Calculated properties

Q: What does r2SCAN give for B substituting for Zn (site 2 of 2) in CdHg3Zn2S6 [P3m1] (1 in 6) (remark: doubtful)?
A: The substitution energy E_sub is 3.28 eV.

Q: What does vdW-DF3-opt2 give for Br substituting for S (site 4 of 4) in Pb2SnS2Se [Pm] (1 in 8)?
A: The substitution energy E_sub is 0.06 eV.

Task: estimate the r2SCAN result for the Ge_Ga defect (next to 5 Ga) in Ce1 Ga6 Pd1 [P4/mmm] (substitution level 1/24) (remark: doubtful).
Answer: substitution energy E_sub -0.39 eV

Q: What does r2SCAN+SOC give for the Zr_Y defect (site 1 of 3) in Rh3 Y7 [P6₃mc] (substitution level 1/28)?
A: The substitution energy E_sub is 0.31 eV.

Q: What does OFR2 give for the W_Mo defect in Al4 Mo1 Ti1 [I-4m2] (substitution level 1/4) (remark: doubtful: it includes the strain energy of another functional's geometry)?
A: The substitution energy E_sub is 0.53 eV.

Q: What does PET-OMat-S (machine-learned potential) give for Bi substituting for Rh in CsCl-type RhIn [Pm-3m] (1 in 16)?
A: The substitution energy E_sub is 3.40 eV.

Q: What does r2SCAN+D3(BJ)-ATM give for P substituting for N in RbVN2 [Fd-3m] (1 in 16) (remark: doubtful: the cell's symmetry or starting geometry may have kept it from a lower structure)?
A: The substitution energy E_sub is 1.75 eV.

Task: estimate the rVV10 result for Ca substituting for Ta (site 1 of 2) in 4Hb-TaS2 [P63/mmc] (1 in 12).
Answer: substitution energy E_sub -0.13 eV

Task: estimate the BEEF-vdW result for the Ga_Zn defect in Cl3 Li1 Zn1 [Cmc2₁] (substitution level 1/6) (remark: doubtful: it includes the strain energy of another functional's geometry).
Answer: substitution energy E_sub 1.59 eV

Task: estimate the MACE-MPA-0 (machine-learned potential) result for the Si_In defect (site 2 of 2) in ordered In₀.₈Al₀.₂Sb [F222] (substitution level 1/12).
Answer: substitution energy E_sub 0.98 eV

Q: What does r2SCAN+SOC give for Re substituting for Bi (site 1 of 2) in rhombohedral BaBiO3 [R-3] (1 in 6)?
A: The substitution energy E_sub is -4.51 eV.

Task: estimate the vdW-DF result for Co substituting for Zn (6-fold site) in Au6Zn8Sn [R-3] (1 in 16) (remark: doubtful: it includes the strain energy of another functional's geometry).
Answer: substitution energy E_sub 1.54 eV

Task: estimate the PBEsol result for the Ag_Mg defect in Mg1 O4 Si1 Zn1 [Pmc2₁] (substitution level 1/4).
Answer: substitution energy E_sub 6.55 eV

Q: What does HSE06 give for Si substituting for Al in NbRu2Al [Fm-3m] (1 in 8)?
A: The substitution energy E_sub is 0.72 eV.

Q: What does PBEsol give for the Pt_Co defect in Co1 Ga1 Mn2 [F-43m] (substitution level 1/8) (remark: doubtful)?
A: The substitution energy E_sub is -0.22 eV.

Task: estimate the vdW-DF-cx result for the Pd_Mg defect (4-fold site) in Mg2 O4 Si1 [Cmc2₁] (substitution level 1/12) (remark: doubtful: it includes the strain energy of another functional's geometry).
Answer: substitution energy E_sub 5.81 eV

Task: estimate the r2SCAN result for the Ti_Pt defect in L10 CoPt [P4/mmm] (substitution level 1/16) (remark: doubtful).
Answer: substitution energy E_sub -0.87 eV

Q: What does mBEEF give for the Ge_Si defect (site 5 of 5) in C8 Si5 Ti3 [Cm] (substitution level 1/10) (remark: doubtful: it includes the strain energy of another functional's geometry)?
A: The substitution energy E_sub is 1.37 eV.

Q: What does PET-OMat-S (machine-learned potential) give for the Mn_Ni defect in epsilon-Ni₃N (substitution level 1/18)?
A: The substitution energy E_sub is -0.55 eV.

Task: estimate the PBEsol result for the In_Mg defect in Au2 Ga2 Mg1 Sr1 [P-3m1] (substitution level 1/9) (remark: doubtful).
Answer: substitution energy E_sub 0.83 eV

Task: estimate the HSE06 result for the Ca_La defect in Ba3 La1 Mg4 [P4/mmm] (substitution level 1/4).
Answer: substitution energy E_sub 0.22 eV

Task: estimate the r2SCAN result for the La_Ba defect in Ba1 Zn5 [Cmcm] (substitution level 1/4).
Answer: substitution energy E_sub -0.40 eV

Task: estimate the MS1 result for As substituting for P (next to 4 N) in P4N6O [Pnnm] (1 in 16) (remark: doubtful: it includes the strain energy of another functional's geometry).
Answer: substitution energy E_sub 3.32 eV

Task: estimate the MS-PBEl result for Pb substituting for Ag (11-fold site) in La2Ag3Cu2 [C2/m] (1 in 12) (remark: doubtful: it includes the strain energy of another functional's geometry).
Answer: substitution energy E_sub -0.20 eV